Calculated properties

[r²SCAN] tetragonal YC₂, at 600 K: median mean free path of heat-carrying phonons = 33 nm, median lifetime of heat-carrying phonons = 6.7 ps
[r²SCAN] O1 Pd2 Y4 (space group No. 139): unscreened plasma frequency = 2.09 eV, Fermi velocity vF (rms) = 3.00 ×10⁵ m/s, ρ·λ = 39.2 ×10⁻¹⁶ Ω m², minimum plasma frequency = 1.11 eV, maximum Drude plasma frequency = 2.43 eV, resistivity × MFP along the best axis = 30.1 ×10⁻¹⁶ Ω m²
[HSE06+SOC] Co3 O6 Y1 (space group No. 12), valence-band holes: Seebeck coefficient at 900 K and a carrier concentration of 1e+18 cm⁻³ = 851 μV/K, Seebeck coefficient at 900 K and a carrier concentration of 1e+19 cm⁻³ = 652 μV/K, Seebeck coefficient at 900 K and a carrier concentration of 1e+20 cm⁻³ = 454 μV/K, Seebeck coefficient at 900 K and a carrier concentration of 1e+21 cm⁻³ = 256 μV/K
[r²SCAN+U] O5 P1 Rb1 V1 (space group No. 19), at 300 K: percent of heat-carrying phonon scattering due to four-phonon processes = 7, tunnelling contribution as a percentage of thermal conductivity = 18
[r²SCAN+rVV10] Cmcm NiB(110) on P4/nmm SrTiN2(001): interface dipole barrier = 3.16 eV
[r²SCAN with HSE06 band edges] NaCl-type SrO, Fe-for-Sr substitution (Fe_Sr): emission FWHM at 300 K for hole capture in charge state 0 = 0.62 eV
[r²SCAN with HSE06 band edges] O7 P2 Si1 (space group No. 176), vanadium-for-Si substitution, in the growth that favours it most: formation energy in the +1 charge state with the Fermi level at the valence band maximum = -1.79 eV, formation energy in the 0 charge state with the Fermi level at the valence band maximum = 0.41 eV
[r²SCAN] CrFe2Ir (space group I4/mmm), 193Ir Mössbauer spectrum: quadrupole splitting (QS) at the Ir site = -2.37 mm/s, iridium electric field gradient (Vzz) = -15.4 ×10²¹ V/m², electric field gradient asymmetry η at the iridium nucleus = 0.00
[HSE] F3 N4 Sr8 (space group No. 12): calculated E_gap = 1.01 eV
[r²SCAN] a-Ni₀.₆₇Ca₀.₁₆W₀.₀₅P₀.₁₂ (remark: a learned potential made the glass; the density missed its lab check): Young modulus = 84.784 GPa, mean coordination by solid-angle shells = 11.330, mean bond length by solid-angle shells = 2.657 Å
[r²SCAN+rVV10] P-4m2 Si₃Ge (112) [diamond structure (110)]/Fm-3m PbSe (110): interface dipole barrier = 0.74 eV
[HSE] In1 P1, Ta-for-In substitution (Ta_In): 0–0 transition energy for hole capture starting from charge state 0 = 0.91 eV, reorganisation energy λ for hole capture by a centre of charge 0 = 0.12 eV, emission peak energy for radiative hole capture in charge state 0 = 0.79 eV, emission FWHM at 300 K for hole capture in charge state 0 = 0.19 eV